Relaxed structures from a DFT study of SiMe3(NMe2) adsorbed on β-Si3N4(10-10) with 4.5 NH2 and 4.5 NH per nm²

They can include metastable forms and reference structures, such as a clean host or a free molecule. Learned potentials proposed many of the starting structures, and made any amorphous part.

A slab (C5H45N55Si37), relaxed in r2SCAN+rVV10 with the first 48 atoms held:
142
Lattice="11.5584 0 0 -1.5723 11.451 0 0 0 30" pbc="T T F"
H 10.957 0.417 5
H 8.768 2.325 5
H 6.58 4.234 5
H 4.391 6.143 5
H 2.203 8.051 5
H 0.014 9.96 5
H 4.838 0.961 6.159
H 2.649 2.869 6.159
H 0.461 4.778 6.159
H 9.831 6.686 6.159
H 7.642 8.595 6.159
H 5.454 10.504 6.159
Si 10.872 0.317 6.477
Si 8.683 2.225 6.477
Si 6.495 4.134 6.477
Si 4.306 6.042 6.477
Si 2.118 7.951 6.477
Si -0.071 9.859 6.477
N 5.232 0.477 6.955
N 9.247 0.663 6.975
N 3.044 2.386 6.955
N 7.058 2.571 6.975
N 0.855 4.294 6.955
N 4.87 4.48 6.975
N 10.225 6.203 6.955
N 2.681 6.388 6.975
N 8.037 8.111 6.955
N 0.493 8.297 6.975
N 5.848 10.02 6.955
N 9.863 10.205 6.975
N 0.355 1.511 7.179
N 9.725 3.42 7.179
N 7.536 5.328 7.179
N 5.348 7.237 7.179
N 3.159 9.145 7.179
N 0.971 11.054 7.179
Si 1.998 1.187 7.629
Si -0.191 3.095 7.629
Si 9.18 5.003 7.629
Si 6.991 6.912 7.629
Si 4.803 8.82 7.629
Si 2.614 10.729 7.629
Si 6.138 1.516 7.997
Si 3.95 3.425 7.997
Si 1.761 5.333 7.997
Si -0.427 7.242 7.997
Si 8.943 9.15 7.997
Si 6.754 11.059 7.997
N 7.252 0.602 8.945
N 5.064 2.509 8.946
N 2.875 4.416 8.944
N 0.684 6.325 8.943
N 10.055 8.235 8.944
N 7.869 10.145 8.943
N 2.122 1.263 9.359
N -0.062 3.176 9.36
N 9.308 5.085 9.359
N 7.117 6.99 9.358
N 4.926 8.898 9.358
N 2.738 10.806 9.36
Si 3.241 0.343 10.312
Si 1.055 2.253 10.311
Si 10.426 4.165 10.311
Si 8.238 6.074 10.311
Si 6.047 7.98 10.309
Si 3.857 9.886 10.312
Si 7.373 0.726 10.67
Si 5.185 2.638 10.671
Si 2.996 4.543 10.67
Si 0.806 6.458 10.668
Si 10.182 8.364 10.671
Si 7.991 10.27 10.668
N 9.007 0.394 11.149
N 2.441 6.119 11.133
N 0.259 8.036 11.139
N 9.625 9.94 11.145
N 6.818 2.301 11.152
N 4.631 4.214 11.152
N 4.137 1.431 11.295
N 1.952 3.333 11.309
N -0.23 5.241 11.309
N 9.145 7.146 11.306
N 6.96 9.05 11.293
N 4.764 10.963 11.293
N 0.163 1.215 11.378
N 9.532 3.123 11.373
N 7.344 5.033 11.373
N 5.156 6.946 11.382
N 2.974 8.851 11.39
N 0.783 10.759 11.388
Si 10.092 1.548 11.847
Si 7.902 3.458 11.845
Si 3.52 7.267 11.846
Si 5.715 5.37 11.853
Si 1.341 9.181 11.87
Si -0.85 11.089 11.851
H 2.339 2.873 12.124
H 0.168 4.773 12.114
H 9.528 6.688 12.124
H 7.313 8.616 12.135
H 4.434 1.042 12.18
H 5.073 10.557 12.165
N 3.429 6.964 13.549
N 10.031 1.297 13.562
N 7.847 3.207 13.561
N 5.673 5.125 13.567
N 1.289 8.914 13.569
N -0.905 10.829 13.561
H 5.68 9.133 13.781
H 3.139 11.33 13.815
H 6.055 1.032 13.912
H 9.132 1.589 13.939
H 6.94 3.477 13.936
H 4.768 5.405 13.942
H 2.474 7.071 13.877
H 0.421 9.217 13.997
H 6.716 10.539 14.032
H 9.742 11.053 13.95
H 10.757 1.788 14.071
H 8.555 3.732 14.063
H 6.386 5.652 14.06
H 3.992 7.592 14.114
H 2.084 9.223 14.118
H -0.203 11.347 14.077
C 5.372 0.415 14.503
C 6.092 9.799 14.545
H 4.764 1.091 15.11
H 6.762 9.208 15.176
Si 4.765 10.653 15.544
N 3.639 9.432 16.085
H 1.985 10.727 16.165
H 5.088 7.92 16.277
H 7.839 0.883 16.566
H 3.435 7.413 16.633
H 1.637 9.05 16.596
C 4.15 8.238 16.735
C 2.381 9.851 16.681
C 7.156 0.122 16.956
H 6.422 0.631 17.585
H 6.166 10.903 17.594
H 2.478 10.1 17.75
H 4.332 8.384 17.812

A slab (C5H45N55Si37), relaxed in r2SCAN+rVV10 with the first 48 atoms held:
142
Lattice="11.5584 0 0 -1.5723 11.451 0 0 0 30" pbc="T T F"
H 10.957 0.417 5
H 8.768 2.325 5
H 6.58 4.234 5
H 4.391 6.143 5
H 2.203 8.051 5
H 0.014 9.96 5
H 4.838 0.961 6.159
H 2.649 2.869 6.159
H 0.461 4.778 6.159
H 9.831 6.686 6.159
H 7.642 8.595 6.159
H 5.454 10.504 6.159
Si 10.872 0.317 6.477
Si 8.683 2.225 6.477
Si 6.495 4.134 6.477
Si 4.306 6.042 6.477
Si 2.118 7.951 6.477
Si -0.071 9.859 6.477
N 5.232 0.477 6.955
N 9.247 0.663 6.975
N 3.044 2.386 6.955
N 7.058 2.571 6.975
N 0.855 4.294 6.955
N 4.87 4.48 6.975
N 10.225 6.203 6.955
N 2.681 6.388 6.975
N 8.037 8.111 6.955
N 0.493 8.297 6.975
N 5.848 10.02 6.955
N 9.863 10.205 6.975
N 0.355 1.511 7.179
N 9.725 3.42 7.179
N 7.536 5.328 7.179
N 5.348 7.237 7.179
N 3.159 9.145 7.179
N 0.971 11.054 7.179
Si 1.998 1.187 7.629
Si -0.191 3.095 7.629
Si 9.18 5.003 7.629
Si 6.991 6.912 7.629
Si 4.803 8.82 7.629
Si 2.614 10.729 7.629
Si 6.138 1.516 7.997
Si 3.95 3.425 7.997
Si 1.761 5.333 7.997
Si -0.427 7.242 7.997
Si 8.943 9.15 7.997
Si 6.754 11.059 7.997
N 7.252 0.602 8.944
N 5.064 2.511 8.943
N 2.873 4.416 8.944
N 0.684 6.325 8.945
N 10.055 8.234 8.945
N 7.867 10.144 8.944
N 2.123 1.265 9.359
N -0.064 3.175 9.36
N 9.306 5.083 9.36
N 7.116 6.988 9.359
N 4.927 8.896 9.358
N 2.739 10.806 9.359
Si 3.238 0.341 10.309
Si 1.052 2.252 10.311
Si 10.422 4.162 10.311
Si 8.234 6.069 10.312
Si 6.044 7.975 10.309
Si 3.854 9.882 10.309
Si 7.37 0.723 10.669
Si 5.18 2.635 10.668
Si 2.993 4.542 10.67
Si 0.805 6.454 10.672
Si 10.178 8.359 10.673
Si 7.988 10.267 10.669
N 6.812 2.296 11.147
N 4.627 4.21 11.146
N 2.438 6.116 11.141
N 9.62 9.934 11.145
N 9.002 0.389 11.154
N 0.253 8.029 11.15
N 4.142 1.419 11.301
N 1.956 3.325 11.309
N -0.232 5.235 11.308
N 9.139 7.143 11.307
N 6.95 9.052 11.295
N 4.756 10.96 11.303
N 0.159 1.21 11.372
N 9.527 3.119 11.373
N 7.342 5.027 11.377
N 5.154 6.939 11.381
N 2.967 8.843 11.377
N 0.777 10.754 11.377
Si 10.089 1.545 11.849
Si 7.897 3.45 11.846
Si 3.52 7.266 11.85
Si -0.854 11.085 11.847
Si 5.71 5.361 11.851
Si 1.338 9.18 11.864
H 4.541 0.947 12.101
H 2.349 2.861 12.118
H 0.156 4.775 12.122
H 9.519 6.688 12.128
H 7.287 8.629 12.149
H 5.145 10.491 12.111
N 10.041 1.3 13.563
N 7.833 3.181 13.558
N 5.656 5.101 13.562
N 3.451 6.986 13.557
N 1.309 8.929 13.568
N -0.912 10.825 13.557
H 5.538 9.188 13.811
H 5.639 0.432 13.894
H 9.143 1.579 13.949
H 6.917 3.426 13.926
H 4.745 5.35 13.938
H 2.528 7.215 13.919
H 9.735 11.064 13.938
H 3.875 0.364 14.033
H 0.415 9.176 13.98
H 6.278 10.788 13.956
H 10.768 1.795 14.066
H 8.524 3.713 14.077
H 6.358 5.622 14.076
H 4.121 7.532 14.088
H 2.06 9.378 14.089
H -0.211 11.343 14.074
C 6.01 9.884 14.51
C 4.811 0.405 14.607
H 6.955 9.435 14.832
H 4.813 1.355 15.166
N 3.342 10.691 15.472
H 1.29 10.666 15.917
Si 4.944 10.236 16.001
H 7.427 1.059 16.367
C 2.255 10.666 16.438
H 4.193 7.925 16.556
C 7.329 0.159 16.982
H 2.299 9.762 17.045
H 3.834 0.087 17.112
C 4.787 8.698 17.051
H 5.779 8.28 17.242
H 6.762 11.327 17.305
H 6.755 0.424 17.873
H 4.33 8.899 18.021

A slab (C5H45N55Si37), relaxed in r2SCAN+rVV10 with the first 48 atoms held:
142
Lattice="11.5584 0 0 -1.5723 11.451 0 0 0 30" pbc="T T F"
H 10.957 0.417 5
H 8.768 2.325 5
H 6.58 4.234 5
H 4.391 6.143 5
H 2.203 8.051 5
H 0.014 9.96 5
H 4.838 0.961 6.159
H 2.649 2.869 6.159
H 0.461 4.778 6.159
H 9.831 6.686 6.159
H 7.642 8.595 6.159
H 5.454 10.504 6.159
Si 10.872 0.317 6.477
Si 8.683 2.225 6.477
Si 6.495 4.134 6.477
Si 4.306 6.042 6.477
Si 2.118 7.951 6.477
Si -0.071 9.859 6.477
N 5.232 0.477 6.955
N 9.247 0.663 6.975
N 3.044 2.386 6.955
N 7.058 2.571 6.975
N 0.855 4.294 6.955
N 4.87 4.48 6.975
N 10.225 6.203 6.955
N 2.681 6.388 6.975
N 8.037 8.111 6.955
N 0.493 8.297 6.975
N 5.848 10.02 6.955
N 9.863 10.205 6.975
N 0.355 1.511 7.179
N 9.725 3.42 7.179
N 7.536 5.328 7.179
N 5.348 7.237 7.179
N 3.159 9.145 7.179
N 0.971 11.054 7.179
Si 1.998 1.187 7.629
Si -0.191 3.095 7.629
Si 9.18 5.003 7.629
Si 6.991 6.912 7.629
Si 4.803 8.82 7.629
Si 2.614 10.729 7.629
Si 6.138 1.516 7.997
Si 3.95 3.425 7.997
Si 1.761 5.333 7.997
Si -0.427 7.242 7.997
Si 8.943 9.15 7.997
Si 6.754 11.059 7.997
N 7.252 0.601 8.944
N 5.064 2.51 8.943
N 2.873 4.415 8.944
N 0.684 6.325 8.944
N 10.055 8.234 8.945
N 7.867 10.143 8.944
N 2.123 1.265 9.359
N -0.064 3.175 9.36
N 9.306 5.083 9.36
N 7.116 6.988 9.359
N 4.927 8.897 9.359
N 2.739 10.806 9.359
Si 3.238 0.341 10.31
Si 1.052 2.251 10.311
Si 10.422 4.161 10.311
Si 8.234 6.069 10.312
Si 6.044 7.975 10.309
Si 3.854 9.882 10.31
Si 7.369 0.723 10.669
Si 5.18 2.634 10.668
Si 2.992 4.541 10.669
Si 0.804 6.453 10.67
Si 10.177 8.359 10.672
Si 7.988 10.267 10.67
N 6.812 2.297 11.147
N 4.626 4.209 11.145
N 2.438 6.116 11.137
N 0.252 8.028 11.148
N 9.62 9.934 11.145
N 9.002 0.389 11.152
N 4.143 1.418 11.303
N 1.956 3.325 11.309
N -0.232 5.235 11.308
N 9.139 7.143 11.307
N 6.949 9.052 11.297
N 4.757 10.96 11.305
N 0.158 1.21 11.373
N 9.527 3.119 11.372
N 7.341 5.027 11.376
N 5.154 6.939 11.38
N 2.967 8.843 11.377
N 0.777 10.754 11.377
Si 10.088 1.544 11.848
Si 7.897 3.45 11.845
Si 5.71 5.361 11.85
Si 3.519 7.265 11.848
Si -0.854 11.085 11.847
Si 1.337 9.178 11.864
H 4.544 0.945 12.102
H 2.348 2.861 12.119
H 0.156 4.775 12.122
H 9.521 6.686 12.126
H 7.293 8.624 12.147
H 5.153 10.489 12.108
N 10.037 1.297 13.562
N 7.836 3.184 13.558
N 5.654 5.099 13.561
N 3.447 6.98 13.553
N 1.303 8.924 13.567
N -0.914 10.825 13.557
H 5.468 9.188 13.792
H 5.649 0.383 13.949
H 9.137 1.576 13.945
H 6.921 3.431 13.928
H 4.741 5.34 13.937
H 2.529 7.226 13.917
H 9.734 11.068 13.938
H 0.404 9.163 13.973
H 3.884 0.417 14.079
H 10.761 1.794 14.067
H 8.529 3.714 14.075
H 6.352 5.624 14.077
H 4.131 7.508 14.084
H 2.045 9.383 14.094
H 6.25 10.743 14.098
H -0.209 11.34 14.073
C 5.935 9.805 14.563
C 4.818 0.389 14.658
H 6.853 9.297 14.878
H 4.872 1.323 15.239
N 3.272 10.649 15.494
H 1.212 10.701 15.902
Si 4.825 10.068 16.042
H 3.891 7.776 16.384
C 2.167 10.655 16.439
H 7.409 0.789 16.684
C 4.545 8.452 16.942
H 2.162 9.74 17.033
H 3.769 0.064 17.126
H 5.499 7.941 17.093
C 5.657 11.289 17.193
H 6.625 10.914 17.537
H 4.102 8.601 17.929
H 6.621 0.042 18.078

A slab (C5H45N55Si37), relaxed in r2SCAN+rVV10 with the first 48 atoms held:
142
Lattice="11.5584 0 0 -1.5723 11.451 0 0 0 30" pbc="T T F"
H 10.957 0.417 5
H 8.768 2.325 5
H 6.58 4.234 5
H 4.391 6.143 5
H 2.203 8.051 5
H 0.014 9.96 5
H 4.838 0.961 6.159
H 2.649 2.869 6.159
H 0.461 4.778 6.159
H 9.831 6.686 6.159
H 7.642 8.595 6.159
H 5.454 10.504 6.159
Si 10.872 0.317 6.477
Si 8.683 2.225 6.477
Si 6.495 4.134 6.477
Si 4.306 6.042 6.477
Si 2.118 7.951 6.477
Si -0.071 9.859 6.477
N 5.232 0.477 6.955
N 9.247 0.663 6.975
N 3.044 2.386 6.955
N 7.058 2.571 6.975
N 0.855 4.294 6.955
N 4.87 4.48 6.975
N 10.225 6.203 6.955
N 2.681 6.388 6.975
N 8.037 8.111 6.955
N 0.493 8.297 6.975
N 5.848 10.02 6.955
N 9.863 10.205 6.975
N 0.355 1.511 7.179
N 9.725 3.42 7.179
N 7.536 5.328 7.179
N 5.348 7.237 7.179
N 3.159 9.145 7.179
N 0.971 11.054 7.179
Si 1.998 1.187 7.629
Si -0.191 3.095 7.629
Si 9.18 5.003 7.629
Si 6.991 6.912 7.629
Si 4.803 8.82 7.629
Si 2.614 10.729 7.629
Si 6.138 1.516 7.997
Si 3.95 3.425 7.997
Si 1.761 5.333 7.997
Si -0.427 7.242 7.997
Si 8.943 9.15 7.997
Si 6.754 11.059 7.997
N 7.25 0.6 8.945
N 5.062 2.509 8.944
N 2.875 4.418 8.944
N 0.687 6.327 8.943
N 10.055 8.232 8.944
N 7.866 10.142 8.944
N 2.123 1.264 9.358
N -0.065 3.173 9.359
N 9.305 5.082 9.359
N 7.118 6.992 9.36
N 4.929 8.9 9.36
N 2.74 10.806 9.359
Si 3.24 0.341 10.309
Si 1.049 2.248 10.31
Si 10.42 4.158 10.31
Si 8.233 6.068 10.311
Si 6.046 7.978 10.311
Si 3.857 9.886 10.312
Si 7.373 0.725 10.673
Si 5.183 2.633 10.67
Si 2.993 4.54 10.669
Si 0.803 6.451 10.668
Si 10.174 8.358 10.67
Si 7.986 10.271 10.671
N 9.006 0.394 11.149
N 6.816 2.3 11.145
N 2.436 6.114 11.147
N 0.25 8.026 11.146
N 9.62 9.933 11.139
N 4.625 4.206 11.152
N 4.145 1.418 11.297
N 1.953 3.326 11.305
N -0.234 5.235 11.302
N 9.138 7.142 11.309
N 6.95 9.052 11.308
N 4.762 10.96 11.307
N 0.162 1.209 11.376
N 9.53 3.12 11.377
N 7.34 5.027 11.372
N 5.15 6.936 11.372
N 2.964 8.844 11.376
N 0.777 10.756 11.379
Si 7.9 3.451 11.847
Si 5.711 5.362 11.848
Si 3.52 7.267 11.845
Si 1.333 9.178 11.85
Si -0.858 11.083 11.848
Si 10.092 1.545 11.864
H 4.49 0.989 12.146
H 2.349 2.855 12.108
H 0.168 4.761 12.101
H 9.53 6.677 12.119
H 7.337 8.592 12.122
H 5.144 10.503 12.126
N 10.06 1.293 13.568
N 7.84 3.191 13.557
N 5.661 5.115 13.562
N 3.458 7 13.558
N 1.279 8.918 13.561
N -0.926 10.801 13.554
H 2.704 1.559 13.799
H 6.93 3.433 13.938
H 1.277 4.214 13.935
H 4.762 5.395 13.946
H 2.543 7.246 13.927
H 0.366 9.162 13.938
H 9.715 11.045 13.92
H 9.163 1.533 13.976
H 10.804 1.751 14.092
H 3.456 3.137 14.071
H 8.544 3.707 14.073
H -0.488 4.23 14.072
H 6.387 5.611 14.066
H 4.15 7.532 14.075
H 1.978 9.441 14.076
H -0.242 11.332 14.081
C 3.161 2.202 14.556
C 0.448 4.213 14.647
H 4.09 1.719 14.877
H 0.495 5.149 15.225
N 0.49 3.026 15.487
H 9.99 3.068 15.906
Si 2.052 2.468 16.034
H 1.151 0.168 16.4
C 10.948 3.026 16.438
H 3.036 4.66 16.652
C 1.795 0.858 16.951
H 10.951 2.112 17.033
H 2.757 0.362 17.105
H 10.977 3.888 17.124
C 2.872 3.712 17.17
H 3.846 3.354 17.514
H 1.352 1.01 17.937
H 2.264 3.915 18.055
